Calculated properties

Task: estimate the DFT (r2SCAN) result for rhombohedral AgFeBa$_2$ (R3m).
Answer: volume per atom 39.6 Å³ per atom

Q: What does DFT-PBEsol give for orthorhombic Sn$_4$AuPdMg$_2$Ba$_4$ (Imm2)?
A: The volume per atom is 31.7 Å³ per atom.

Q: What does vdW-DF give for Cd3ZnO4 (I4/mmm)?
A: The volume per atom is 13.4 Å³ per atom.

Q: What does DFT-PBEsol give for rhombohedral Bi$_2$Al$_2$Ca (R$\bar{3}$m) (remark: without LO-TO splitting)?
A: The highest-frequency Γ mode without LO–TO splitting is 388 cm-1.